DFT results

compound & symmetry & method & cell volume per atom [A^3/atom] \\
\hline
Ge3MoN3 & P-1 & r²SCAN & 13.8 \\
LiYZn2S4 & P-3m1 & r2SCAN+rVV10 & 20.1 \\
Sr2BeIrO6 & Fm-3m & r²SCAN & 11.1 \\
Zr2SnO6 & P21/c & r2SCAN+rVV10 & 11.8 \\
SnMo2O6 & Cmmm & r2SCAN+U+rVV10 & 11.7 \\
Lu2MoO5 & Cmcm & r²SCAN & 12.6 \\
MgBePN3 & Cc & r²SCAN & 9.2 \\
Rb8Ag2WS8 & C2 & r²SCAN & 36.2 \\